Computed values

bixbyite In2O3 (Ia-3), Zn on the In site adjacent to N on the O site, charge -1, spin 1/2, on the In site with 6 O at a mean 2.19 Å, about C1 symmetry, nucleus: In with 1 N at 2.16 Å and 5 O at 2.18 to 2.24 Å, 2.16 Å from the atom with the most spin by r²SCAN on HSE06 geometries (remark: the sign means little, as η is near 1) => NQCC of ¹¹⁵In -173 MHz
InGaZnO4 (P2/m), W on the In site adjacent to Li on the Zn site, Ga and Zn ordered in rows, charge 0, spin 1, on the In site with 6 O at a mean 2.19 Å, about C1 symmetry, nucleus: In with 6 O at 2.15 to 2.25 Å, 3.3 Å from the atom with the most spin by DD-PBE0 on HSE06 geometries (remark: sensitive to the k-mesh) => NQCC of ¹¹⁵In 161 MHz, integrated spin magnetization in the atom's Voronoi volume 0.021 electrons